1. monoclinic CuTeSe₂ in Cm: r2SCAN+rVV10 mean interband ε2 from 800 to 2500 nm 12
2. hexagonal Ba-Ca-In-Al compound Ba₂Ca₃InAl₅ in P-6m2: r2SCAN mean interband ε2 from 800 to 2500 nm 39
3. orthorhombic La-In-Ga compound La₂InGa₃ in Fmmm: r2SCAN mean interband ε2 from 800 to 2500 nm 17
4. tetragonal Ag-In-Al compound Ag₂InAl₂ in P4/mbm: r2SCAN mean interband ε2 from 800 to 2500 nm 60
5. YZrSn in P4/nmm: r2SCAN mean interband ε2 from 800 to 2500 nm 21
6. tetragonal Hf-Ti-Ru compound HfTi₂Ru in P4/mmm: r2SCAN mean interband ε2 from 800 to 2500 nm 34
7. tetragonal LaNiAsN in P4/nmm: r2SCAN mean interband ε2 from 800 to 2500 nm 9.3
8. hexagonal Hf-Ni-Pt-Zn compound Hf₃Ni₂PtZn₃ in P-62m: r2SCAN mean interband ε2 from 800 to 2500 nm 35
9. monoclinic Y₃Ni₇As₄ (yttrium nickel arsenide) in C2/m: r2SCAN mean interband ε2 from 800 to 2500 nm 26
10. tetragonal La-Y-Cu compound LaY₃Cu₄ in P4/mmm: r2SCAN mean interband ε2 from 800 to 2500 nm 29
11. monoclinic Sc-Hf-Zr compound Sc₅Hf₂Zr₄ in C2/m: r2SCAN mean interband ε2 from 800 to 2500 nm 33
12. tetragonal La₂NiCuC (lanthanum nickel copper carbide) in P4/mmm: r2SCAN mean interband ε2 from 800 to 2500 nm 24